First-principles data

- tungsten (W) (Im-3m, #229), solute Ru on the (110) surface, unreconstructed vicinal (5 4 -1) surface, steps along [1-11], terrace width 11.6 Å, one Ru per 8.2 Å of step length, Ru substituting for a surface-layer W atom in the middle of the terrace: DFT (PBEsol) local magnetic moment on Ru 0.0 μB